Computed values

r2SCAN on HSE06 geometries predicts that Ge-site Mo in argutite (germanium oxide) (charge 0, spin 1, about D2h symmetry, nucleus: Mo with 6 O at 1.97 to 1.99 Å, part of the defect and with the most spin) (remark: transition-metal guests' couplings missed their lab check; the orbital term is left out, and may be large) has an isotropic hyperfine coupling constant a_iso of ⁹⁵Mo of 69.0 MHz and a molybdenum-95 axial hyperfine coupling b (A∥ = a + 2b) of -12.8 MHz.

HSE06 hybrid DFT gives Mo on Zr's site in monoclinic ZrO2 [P21/c] (charge +1, spin 1/2, about C1 symmetry, nucleus: Mo with 7 O at 1.88 to 2.31 Å, part of the defect and with the most spin) (remark: transition-metal guests' couplings missed their lab check; the orbital term is left out, and may be large) an isotropic hyperfine coupling constant a_iso of ⁹⁵Mo of 85.7 MHz and a molybdenum-95 axial hyperfine coupling b (A∥ = a + 2b) of -35.1 MHz.

r2SCAN on HSE06 geometries predicts that interstitial Mo in 4H-SiC [P63mc] (4H polytype, charge +3, spin 3/2, about C3v symmetry, nucleus: Mo with 6 C at 2.11 to 2.32 Å and 6 Si at 2.27 to 2.56 Å, part of the defect and with the most spin) (remark: transition-metal guests' couplings missed their lab check; the ground state is unsure; the orbital term is left out, and may be large) has an isotropic hyperfine coupling constant a_iso of ⁹⁵Mo of 43.8 MHz and a molybdenum-95 axial hyperfine coupling b (A∥ = a + 2b) of -1.78 MHz.